First-principles data

When a Si dangling bond (backed by two O and one Si) with added O near the interface of SiO2 on Si(001) (model 2) (0.9 Å into the amorphous SiO2 from interface 1) is calculated with DFT-r2SCAN (remark: one site in one model; a lower structure may be missing; the passivant also bonds to other atoms; the same calculation in HSE06 missed its lab check), the thermodynamic transition level ε(+1/0) relative to the Si valence band maximum is 0.23 eV and the thermodynamic transition level ε(0/-1) relative to the Si valence band maximum is 0.71 eV.